First-principles data

Task: estimate the LAK on r2SCAN geometries result for an In atom (with a share of the trapped electrons; neighbours O at 2.15, 2.15, 2.19 and 2.59 Å; nearest metal In at 2.78 Å; 3.63 Å from the defect) at interstitial H (charge -1; as a hydroxyl; nearest metals Zn at 2.4 Å, In at 2.5 Å, Zn at 2.8 Å, Zn at 2.8 Å and Zn at 2.9 Å) in amorphous In-Zn-O with In:Zn = 2:1 (remark: such values missed their lab check, which had only other elements; a learned potential made the glass; it may ionize in a larger cell; metals trap two of the electrons, and in HSE06 such forms are almost never as stable as charge +1; includes a lasting rearrangement of the glass).
Answer: ¹¹⁵In NMR quadrupolar coupling parameter C_Q -401 MHz and η (EFG) 0.52

Q: What does HSE06 on r2SCAN geometries give for an In atom (bonded to 6 O; 3.90 Å from the defect) at interstitial H (charge +1; as a hydroxyl; nearest metals In at 2.4 Å, In at 2.7 Å, In at 2.8 Å, In at 2.9 Å and In at 3.7 Å) in amorphous In2O3 (remark: such values missed their lab check, which had only other elements; a learned potential made the glass; the sign means little, as η is near 1)?
A: The ¹¹⁵In NMR quadrupolar coupling parameter C_Q is -265 MHz.

Task: estimate the LAK on r2SCAN geometries result for an In atom (bonded to 5 O; 2.79 Å from the defect) at interstitial H (charge -1; as H on metal; nearest metals In at 1.8 Å, Zn at 2.7 Å, In at 2.8 Å, Zn at 2.9 Å and Zn at 2.9 Å) in amorphous In-Zn-O with In:Zn = 1:5 (remark: such values missed their lab check, which had only other elements; a learned potential made the glass; usually not the lowest form at this charge; includes a lasting rearrangement of the glass).
Answer: ¹¹⁵In NMR quadrupolar coupling parameter C_Q -157 MHz

Q: What does DFT-r2SCAN give for an In atom (bonded to 5 O at 2.00 to 2.25 Å) in amorphous indium gallium zinc oxide with an atomic ratio of In:Ga:Zn = 3:1:1 (melt-quench model no. 7, without defects) (remark: such values missed their lab check, which had only other elements; a learned potential made the glass)?
A: The ¹¹⁵In NMR quadrupolar coupling parameter C_Q is -236 MHz and the η (EFG) is 0.69.

Q: What does DFT-r2SCAN give for an In atom (bonded to 5 O; 2.42 Å from the defect) at an O vacancy (charge +2; the missing O was bonded to 4 In; nearest metals In at 2.1 Å, In at 2.4 Å, In at 2.6 Å, In at 3.1 Å and In at 3.1 Å) in amorphous In-Zn-O with In:Zn = 5:1 (remark: such values missed their lab check, which had only other elements; a learned potential made the glass)?
A: The ¹¹⁵In NMR quadrupolar coupling parameter C_Q is -166 MHz and the η (EFG) is 0.27.

Task: estimate the HSE06 on r2SCAN geometries result for an In atom (bonded to 5 O; 3.14 Å from the defect) at an O vacancy (charge +2; the missing O was bonded to 3 In; nearest metals In at 2.3 Å, In at 2.5 Å, In at 2.8 Å, In at 3.0 Å and In at 3.1 Å) in amorphous indium gallium zinc oxide with an atomic ratio of In:Ga:Zn = 4:1:1 (remark: such values missed their lab check, which had only other elements; a learned potential made the glass).
Answer: ¹¹⁵In NMR quadrupolar coupling parameter C_Q 311 MHz

Q: What does LAK on r2SCAN geometries give for an In atom (with a share of the trapped electrons; neighbours O at 2.14, 2.14, 2.17 and 2.20 Å; nearest metal Ga at 2.76 Å; 1.41 Å from the defect) at an O vacancy (charge 0; the missing O was bonded to 2 In, 1 Ga and 1 Zn; nearest metals In at 1.4 Å, Ga at 1.7 Å, In at 2.5 Å, Zn at 2.6 Å and In at 3.5 Å) in amorphous indium gallium zinc oxide with an atomic ratio of In:Ga:Zn = 10:1:1 (remark: such values missed their lab check, which had only other elements; a learned potential made the glass; the sign means little, as η is near 1)?
A: The ¹¹⁵In NMR quadrupolar coupling parameter C_Q is -60 MHz and the η (EFG) is 0.94.

Task: estimate the LAK on r2SCAN geometries result for an In atom (bonded to 6 O; 3.27 Å from the defect) at interstitial H (charge +1; as a hydroxyl; nearest metals Zn at 2.5 Å, In at 2.5 Å, Ga at 2.7 Å, In at 2.7 Å and In at 2.9 Å) in amorphous indium gallium zinc oxide with an atomic ratio of In:Ga:Zn = 2:1:1 (remark: such values missed their lab check, which had only other elements; a learned potential made the glass; includes a lasting rearrangement of the glass).
Answer: ¹¹⁵In NMR quadrupolar coupling parameter C_Q 121 MHz

Q: What does DFT-r2SCAN give for an In atom (with a share of the trapped electrons; neighbours O at 2.10, 2.10 and 2.10 Å; nearest metal In at 2.83 Å; 2.84 Å from the defect) at interstitial H (charge -1; as a hydroxyl; nearest metals In at 2.6 Å, Ga at 2.6 Å, In at 2.7 Å, Ga at 2.8 Å and In at 2.8 Å) in amorphous In-Ga-Zn oxide (In:Ga:Zn = 2:3:1) (remark: such values missed their lab check, which had only other elements; a learned potential made the glass; metals trap two of the electrons, and in HSE06 such forms are almost never as stable as charge +1; includes a lasting rearrangement of the glass)?
A: The ¹¹⁵In NMR quadrupolar coupling parameter C_Q is -172 MHz and the η (EFG) is 0.86.

Task: estimate the LAK on r2SCAN geometries result for an In atom (bonded to 6 O; 2.76 Å from the defect) at two interstitial H from a split H2 (charge 0; as one H on metal and a hydroxyl; the metals nearest to either H are In at 1.7 Å, Ga at 2.5 Å, In at 2.7 Å, In at 2.8 Å and In at 3.0 Å) in amorphous In-Ga-O with In:Ga = 2:1 (remark: such values missed their lab check, which had only other elements; a learned potential made the glass).
Answer: ¹¹⁵In NMR quadrupolar coupling parameter C_Q -254 MHz

Task: estimate the HSE06 on r2SCAN geometries result for an In atom (bonded to 6 O at 2.10 to 2.48 Å) in amorphous In-Ga-O with In:Ga = 1:2 (melt-quench model no. 7, without defects) (remark: such values missed their lab check, which had only other elements; a learned potential made the glass).
Answer: ¹¹⁵In NMR quadrupolar coupling parameter C_Q 357 MHz

Q: What does HSE06 on r2SCAN geometries give for an In atom (with a share of the trapped electrons; neighbours O at 2.17, 2.20, 2.26 and 2.29 Å; nearest metal Zn at 2.76 Å; 2.33 Å from the defect) at an O vacancy holding one H (charge -1; as H on metal; the missing O was bonded to 2 In and 2 Zn; nearest metals Zn at 1.9 Å, In at 2.1 Å, In at 2.3 Å, Zn at 2.7 Å and Zn at 3.2 Å) in amorphous In-Zn-O with In:Zn = 1:2 (remark: such values missed their lab check, which had only other elements; a learned potential made the glass; it may ionize in a larger cell; metals trap two of the electrons, and in HSE06 such forms are almost never as stable as charge +1)?
A: The ¹¹⁵In NMR quadrupolar coupling parameter C_Q is 309 MHz and the η (EFG) is 0.74.

Task: estimate the HSE06 on r2SCAN geometries result for an In atom (bonded to 6 O; 2.70 Å from the defect) at interstitial H (charge +1; as a hydroxyl; nearest metals Ga at 2.5 Å, In at 2.5 Å, Ga at 2.7 Å, In at 2.7 Å and Ga at 3.0 Å) in amorphous In-Ga-O with In:Ga = 3:1 (remark: such values missed their lab check, which had only other elements; a learned potential made the glass; includes a lasting rearrangement of the glass).
Answer: ¹¹⁵In NMR quadrupolar coupling parameter C_Q -215 MHz

Q: What does LAK on r2SCAN geometries give for an In atom (with a share of the trapped electrons; neighbours O at 2.15, 2.24 and 2.32 Å; nearest metal Ga at 2.67 Å; 4.01 Å from the defect) at interstitial H (charge -1; as a hydroxyl; nearest metals Ga at 2.4 Å, In at 2.7 Å, Ga at 2.8 Å, Ga at 3.0 Å and Ga at 3.0 Å) in amorphous indium gallium zinc oxide with an atomic ratio of In:Ga:Zn = 3:2:1 (remark: such values missed their lab check, which had only other elements; a learned potential made the glass; metals trap two of the electrons, and in HSE06 such forms are almost never as stable as charge +1)?
A: The ¹¹⁵In NMR quadrupolar coupling parameter C_Q is -434 MHz and the η (EFG) is 0.46.

Q: What does DFT-r2SCAN give for an In atom (bonded to 5 O; to 6 O without the defect; 2.64 Å from the defect) at an O vacancy (charge +2; the missing O was bonded to 3 In and 1 Zn; nearest metals Zn at 2.1 Å, In at 2.5 Å, In at 2.6 Å, In at 2.8 Å and Zn at 3.1 Å) in amorphous indium gallium zinc oxide with an atomic ratio of In:Ga:Zn = 5:1:3 (remark: such values missed their lab check, which had only other elements; a learned potential made the glass; includes a lasting rearrangement of the glass)?
A: The ¹¹⁵In NMR quadrupolar coupling parameter C_Q is -252 MHz and the η (EFG) is 0.21.

Q: What does DFT-r2SCAN give for an In atom (with a share of the trapped electrons; neighbours O at 2.09, 2.17, 2.18 and 2.25 Å; nearest metal In at 3.02 Å; 2.69 Å from the defect) at interstitial H (charge -1; as a hydroxyl; nearest metals Ga at 2.3 Å, In at 2.6 Å, In at 2.7 Å, Ga at 2.7 Å and Ga at 2.7 Å) in amorphous In-Ga-O with In:Ga = 1:1 (remark: such values missed their lab check, which had only other elements; a learned potential made the glass; metals trap two of the electrons, and in HSE06 such forms are almost never as stable as charge +1; includes a lasting rearrangement of the glass)?
A: The ¹¹⁵In NMR quadrupolar coupling parameter C_Q is -173 MHz and the η (EFG) is 0.19.

Task: estimate the LAK on r2SCAN geometries result for an In atom (bonded to 5 O; 3.45 Å from the defect) at interstitial H (charge -1; as a hydroxyl; nearest metals Zn at 2.5 Å, Zn at 2.6 Å, Ga at 2.7 Å, In at 2.7 Å and In at 2.8 Å) in amorphous indium gallium zinc oxide with an atomic ratio of In:Ga:Zn = 5:1:6 (remark: such values missed their lab check, which had only other elements; a learned potential made the glass; it may ionize in a larger cell; metals trap two of the electrons, and in HSE06 such forms are almost never as stable as charge +1; includes a lasting rearrangement of the glass).
Answer: ¹¹⁵In NMR quadrupolar coupling parameter C_Q 113 MHz

Q: What does HSE06 on r2SCAN geometries give for an In atom (bonded to 6 O; 2.86 Å from the defect) at interstitial H (charge -1; as a hydroxyl; nearest metals In at 2.3 Å, In at 2.5 Å, Zn at 2.5 Å, Zn at 2.6 Å and Zn at 2.7 Å) in amorphous indium gallium zinc oxide with an atomic ratio of In:Ga:Zn = 2:1:3 (remark: such values missed their lab check, which had only other elements; a learned potential made the glass; metals trap two of the electrons, and in HSE06 such forms are almost never as stable as charge +1)?
A: The ¹¹⁵In NMR quadrupolar coupling parameter C_Q is 142 MHz.

Task: estimate the DFT-r2SCAN result for an In atom (bonded to 5 O; 3.75 Å from the defect) at interstitial H (charge -1; as H on metal; nearest metals Ga at 1.8 Å, In at 1.9 Å, Ga at 2.2 Å, Ga at 3.2 Å and Ga at 3.3 Å) in amorphous indium gallium zinc oxide with an atomic ratio of In:Ga:Zn = 1:4:1 (remark: such values missed their lab check, which had only other elements; a learned potential made the glass; usually not the lowest form at this charge; includes a lasting rearrangement of the glass).
Answer: ¹¹⁵In NMR quadrupolar coupling parameter C_Q 280 MHz and η (EFG) 0.65

Q: What does LAK on r2SCAN geometries give for an In atom (bonded to 4 O; 3.58 Å from the defect) at an O vacancy with one H 2.2 Å away (charge -1; as H on metal; the missing O was bonded to 2 In and 1 Zn; the metals nearest to the vacant site are Zn at 1.7 Å, In at 2.0 Å, In at 2.4 Å, Zn at 2.9 Å and Ga at 3.5 Å) in amorphous indium gallium zinc oxide with an atomic ratio of In:Ga:Zn = 2:1:2 (remark: such values missed their lab check, which had only other elements; a learned potential made the glass; metals trap two of the electrons, and in HSE06 such forms are almost never as stable as charge +1)?
A: The ¹¹⁵In NMR quadrupolar coupling parameter C_Q is 315 MHz.